Simulation summary

At the DFT (PBEsol) level, SrLaCuS3 (space group Cmcm) (uniaxial strain ε = +1.6% along [010]) shows a strain energy Es of 0.846 meV per atom and a uniaxial tensile stress (negative in compression) of 0.815 GPa.
At the DFT (PBE) level, Y3Ni4Si4 (space group Immm) shows a calculated Eg sampled on the k-grid (possibly larger than the full-zone gap, set to 0 when less than 0.1 eV) of 0.00 eV.
According to DFT-LDA, C4H10S (space group P1) has a mean atomic volume of 8.0 Å3/atom.
At the HSE06 hybrid DFT level, Ce3Ni2B2N3 (space group I4/mmm) (+1% biaxial strain in the (001) plane, other dimensions held) shows an average DOS within approximately ±0.2 eV of the Fermi level of 0.548 states/eV per atom.
According to DFT (PBEsol), Zr2MnS4 (space group Fd-3m) (spins alternating (001) planes) has a mean atomic volume of 20.1 Å3/atom.
At the PET-MAD-S 1.6 (machine-learned potential) level, Cd4Hg3S6Se (space group R3m) (remark: without LO-TO splitting) shows a highest optical phonon frequency at Γ of 293 cm^-1.
According to PBEsol+DMFT, VS (space group I41md) has a largest long-lived d-shell local moment in the paramagnetic state of 0.330 Bohr magnetons, a largest instantaneous d-electron local moment of 1.908 Bohr magnetons and a quasiparticle mass enhancement of 1.381.
According to PBEsol+DMFT, Mn5Si2Al (space group I4/mmm) has a largest long-lived d-shell local moment in the paramagnetic state of 2.244 Bohr magnetons and a largest instantaneous d-electron local moment of 2.739 Bohr magnetons.
According to r2SCAN meta-GGA, RbCuMnTe2 (space group I-4m2) has a formation energy of -0.73 eV atom⁻¹.
According to MACE-MPA-0 (machine-learned potential), face-centered cubic Pd has a K0 of 141 GPa. Experimentally, it has a bulk modulus of 195 GPa (corrected for zero-point effects).
According to SCAN+rVV10, Hg6STe5 (space group P3m1) has an optical reflectivity at a wavelength of 589 nm of 36.12 %, an index of refraction at 589 nm of 3.682, an Im(ñ) at 589 nm of 1.065, an index of refraction at 193 nm of 1.359 and an Im(ñ) at 193 nm of 2.013.
At the r2SCAN meta-GGA level, PtRuNi2Al4 (space group Amm2) shows an average DOS within approximately ±0.2 eV of the Fermi level of 0.421 states/eV per atom.